DFT results

compound; case; functional; remark; result
underdense amorphous InGaZnO₄ of density 5.53 g/cm³; "H atom (of a hydroxyl; nearest O at 0.973 and 1.94 Å; its O has Ga at 1.91 Å (which has 5 O), In at 2.18 Å (5 O)) at interstitial H (charge -1; as a hydroxyl; nearest metals Ga at 2.4 Å, In at 2.8 Å, In at 2.8 Å, Ga at 2.9 Å and Zn at 2.9 Å)"; HSE06 on r²SCAN geometries; "such values missed their lab check, which had only other elements; a learned potential made the glass; it may ionize in a larger cell; metals trap two of the electrons, and in HSE06 such forms are almost never as stable as charge +1; includes a lasting rearrangement of the glass"; "²H C_Q 0.272 MHz; EFG asymmetry parameter η 0.04"
amorphous SiO2 with 4.1 OH per nm²; "dicarbonyl(cyclopentadienyl)(ethyl)ruthenium adsorbed on a full inhibitor layer of (dimethylamino)trimethylsilane (bound by SiMe3(NMe2) + H* → SiC3H9* + C2H7N; 2.8 per nm²), 1.45 nm² cell"; ωB97M-V//r²SCAN+rVV10; "not checked against measurements; one patch of a glass that a learned potential made; the slab has a lower form"; energy change on adsorption of the intact molecule (negative if bound) -0.71 eV